{"compound": "Si3Ge3N8", "space_group": "Cc, No. 9", "method": "r2SCAN", "V/N [Å^3/atom]": 11.4}
{"compound": "Sc2TiN3", "space_group": "Immm", "method": "BEEF-vdW", "V/N [Å^3/atom]": 10.8}
{"compound": "GaAl2Sb3", "space_group": "I-4m2, No. 119", "method": "PET-OMat-S (machine-learned potential)", "V/N [Å^3/atom]": 30.2}
{"compound": "Cd5S2Se3", "space_group": "I-4m2, No. 119", "method": "LDA", "V/N [Å^3/atom]": 26.2}